formula & space group & method & result \\
\hline
In2CuAsTe2 & Cc, no. 9 & hybrid DFT (HSE06) & calculated minimum direct band gap 0.70 eV \\
SrZn4Ge2 & Cmmm & r²SCAN, with independent particles & extinction coefficient k of the film at 193 nm 2.06; 193 nm refractive index (RI) of the film 0.50 \\